DFT results

amorphous mixed oxide of indium, gallium and zinc in the atomic proportions 3:2:1, O atom (bonded to 1 In and 2 Ga; 2.73 Å from the defect) at an O vacancy (charge +2; the missing O was bonded to 2 In, 1 Ga and 1 Zn; nearest metals In at 2.5 Å, Zn at 2.5 Å, In at 2.6 Å, Ga at 3.1 Å and Ga at 3.1 Å)
functional: DFT (r2SCAN)
remark: not checked against measurements; a learned potential made the glass; without the cell's charged background, about 0.2 eV higher per unit of positive charge; with the core hole its sign may differ
initial-state O 1s binding-energy shift (relative to its element's mean in the defect-free film): 0.17 eV
initial-state O 1s binding-energy shift (relative to the same atom without the defect): 0.33 eV

amorphous mixed oxide of indium, gallium and zinc in the atomic proportions 3:1:1, O atom (bonded to 3 In; 2.08 Å from the defect) at an O vacancy holding two H (charge +2; as one H on metal and a hydroxyl; the missing O was bonded to 1 In and 2 Ga; nearest metals Ga at 1.9 Å, Ga at 2.2 Å, In at 2.8 Å, In at 3.4 Å and In at 3.5 Å)
functional: DFT (r2SCAN)
remark: not checked against measurements; a learned potential made the glass; without the cell's charged background, about 0.2 eV higher per unit of positive charge; with the core hole its sign may differ
initial-state O 1s binding-energy shift (relative to its element's mean in the defect-free film): -0.30 eV
initial-state O 1s binding-energy shift (relative to the same atom without the defect): 0.37 eV